{"formula": "TiMoSSe3", "sg": "P3m1", "case": "neutral Se vacancy (site 5 of 6), 36-atom cell, from the pure elements", "xc": "vdW-DF-cx", "remark": "doubtful: it includes the strain energy of another functional's geometry", "formation energy [eV]": 3.2}
{"formula": "CuPt-ordered GaP0.5As0.5", "case": "neutral phosphorus monovacancy, 28-atom supercell, referenced to the pure elements", "xc": "PBEsol", "formation energy [eV]": 3.5}
{"formula": "Al2Ru4NbTi", "sg": "#123", "case": "neutral titanium-on-aluminum antisite (site 2 of 2), 32-atom supercell, referenced to the pure elements", "xc": "r2SCAN", "formation energy [eV]": -0.1}
{"formula": "gold", "case": "neutral carbon interstitial, 27-atom supercell, referenced to the pure elements", "xc": "BLYP", "remark": "doubtful: it includes the strain energy of another functional's geometry", "formation energy [eV]": 5.6}
{"formula": "RuCuAl4", "sg": "R-3m", "case": "neutral Cu-on-Ru antisite, 24-atom cell, from the pure elements", "xc": "rVV10", "remark": "doubtful: it includes the strain energy of another functional's geometry", "formation energy [eV]": 0.4}
{"formula": "ordered Sc0.5Ga0.5N", "sg": "#8", "case": "neutral hydrogen interstitial, referenced to the elemental phases, 32 atoms per supercell, biaxial ε_∥ = +1% in (11-20)", "xc": "r2SCAN", "remark": "doubtful: it includes the strain energy of another functional's geometry", "formation energy [eV]": 1.5}
{"formula": "CoFe", "sg": "P21/m", "case": "neutral Fe vacancy, 32-atom cell, Fe-rich", "xc": "MACE-MPA-0 (machine-learned potential)", "formation energy [eV]": 1.8}
{"formula": "GeSi3O8", "sg": "C2", "case": "neutral Si vacancy (site 2 of 2), 24-atom cell, from the pure elements", "xc": "PBE", "remark": "doubtful: it includes the strain energy of another functional's geometry", "formation energy [eV]": 15.5}
{"formula": "Li2AgCl3", "sg": "Immm", "case": "neutral F interstitial, 30-atom cell, from the pure elements", "xc": "PBEsol", "formation energy [eV]": -1.3}
{"formula": "lithium hydroxide", "case": "neutral lithium monovacancy in a sheet, 24-atom supercell, referenced to the pure elements", "xc": "LDA", "remark": "doubtful: it includes the strain energy of another functional's geometry", "formation energy [eV]": 5.3}
{"formula": "B5P3As2", "sg": "#160", "case": "neutral lithium interstitial, 40-atom supercell, referenced to the pure elements", "xc": "PBEsol", "formation energy [eV]": 1.5}
{"formula": "Nb2SrBaO6", "sg": "#123", "case": "neutral interstitial strontium, 30-atom supercell, referenced to the pure elements", "xc": "r2SCAN", "remark": "doubtful: it includes the strain energy of another functional's geometry", "formation energy [eV]": 7.1}